{"formula": "ordered GaSe₀.₅S₀.₅", "case": "2D sheet", "xc": "PBEsol+D3(BJ)", "remark": "doubtful", "electron affinity [eV]": 3.72}
{"formula": "(112̄0) rhombohedral Al1 B1 Sb2 surface", "sg": "R3m", "case": "8.1 Å slab", "xc": "r2SCAN", "electron affinity [eV]": 4.35}
{"formula": "(111) cubic CdF₂ surface", "case": "9.5 Å slab", "xc": "HSE06@PBE", "electron affinity [eV]": 4.85, "experiment": "CdF2 (fluorite, Fm-3m): electron affinity 4 eV (single crystal, photoemission yield)"}
{"formula": "Mo1 Se1 Te3 W1", "case": "2D sheet", "xc": "HSE06@PBE", "remark": "doubtful", "electron affinity [eV]": 3.37}
{"formula": "Cd2 Cl1 P1", "case": "film with its surfaces parallel to the (112̄0) planes, ca. 9 Å thick, in the ordered crystal's own setting, outermost P sites occupied by Bi", "xc": "PBEsol", "electron affinity [eV]": 4.10}
{"formula": "(001) cubic F1 K1 surface", "sg": "Fm3̄m", "case": "21.3 Å slab", "xc": "HSE06", "electron affinity [eV]": 0.82}
{"formula": "InGaAlBSb4", "sg": "Cm", "case": "(010) surface, 4.3 Å film", "xc": "r2SCAN", "electron affinity [eV]": 3.97}
{"formula": "(110) cubic AlP surface", "case": "9.7 Å slab", "xc": "LDA", "electron affinity [eV]": 4.84}
{"formula": "Bi1 Br5 I1 Sb1", "case": "2D sheet", "xc": "PBEsol", "remark": "doubtful", "electron affinity [eV]": 4.22}
{"formula": "(100) tetragonal F4 Ga1 Rb1 surface", "sg": "I4̄m2", "case": "11.1 Å slab", "xc": "LDA", "electron affinity [eV]": 3.86}
{"formula": "(112̄0) trigonal Al3 As1 P2 surface", "sg": "P3m1", "case": "7.8 Å slab", "xc": "PBE+D3(BJ)", "electron affinity [eV]": 4.35}
{"formula": "(010) orthorhombic As1 Ga1 In1 Sb1 surface", "sg": "Pmm2", "case": "11.0 Å slab", "xc": "PBE", "electron affinity [eV]": 4.20}